DFT results

r²SCAN gives cubic MgTiIrCu (space group F-43m) a mean net atomic charge of Mg from Bader analysis of 1.60 e, a mean net atomic charge of Ti from Bader analysis of 1.47 e, a mean net atomic charge of Ir from Bader analysis of -2.38 e and a mean net atomic charge of Cu from Bader analysis of -0.69 e.
HSE06 gives orthorhombic AlSiP3 (space group Pnma) a calculated band gap of 0.87 eV.